At the PET-OMat-S (machine-learned potential) level, orthorhombic Ti4FeNi (#65) shows an incompressibility of 139 GPa. At the DFT (PBEsol) level, monoclinic BaPbSrCaTe4 (#10) shows an incompressibility of 37 GPa. At the PET-MAD-S 1.6 (machine-learned potential) level, orthorhombic TiSbTe (#71) shows an incompressibility of 73 GPa. According to DFT (PBEsol), rhombohedral TiCoSi4 (#166) has an incompressibility of 150 GPa. According to SevenNet-l3i5 (machine-learned potential), Hf2TaIr (P4/mmm) (remark: doubtful: it relaxed to a cell whose proportions differ from the given one's by over 8%) has an incompressibility of 174 GPa. According to HSE06 hybrid DFT, monoclinic ZnCoTe2O6 (#14) has an incompressibility of 85 GPa. At the r2SCAN meta-GGA level, rhombohedral YMn3Al3GaO12 (#148) (remark: not the ground state) shows an incompressibility of 229 GPa. At the r2SCAN meta-GGA level, monoclinic ordered YSi1.5Ge1.5 (#12) shows an incompressibility of 85 GPa. At the PET-MAD-S 1.6 (machine-learned potential) level, orthorhombic ordered Ba0.75Ca0.25Te0.25Se0.75 (#38) shows an incompressibility of 39 GPa. According to MACE-MPA-0 (machine-learned potential), monoclinic TiV3B4 (#8) has an incompressibility of 285 GPa. According to PET-OMat-S (machine-learned potential), rhombohedral SrMnF6 (#166) has an incompressibility of 54 GPa. According to MACE-MPA-0 (machine-learned potential), hexagonal Ta2Nb5N7 (#187) has an incompressibility of 405 GPa. According to DFT (PBEsol), orthorhombic Y2S2Te (#71) (remark: doubtful: it relaxed to a cell whose proportions differ from the given one's by over 8%) has an incompressibility of 50 GPa. At the PET-OMat-S (machine-learned potential) level, monoclinic ordered In0.5Al0.5P0.5Sb0.5 (#9) shows an incompressibility of 54 GPa. According to SevenNet-l3i5 (machine-learned potential), Hf2ZrCo (Cmc21) has an incompressibility of 114 GPa. According to MACE-MPA-0 (machine-learned potential), tetragonal Ba3Mg2Zn (#123) has an incompressibility of 19 GPa.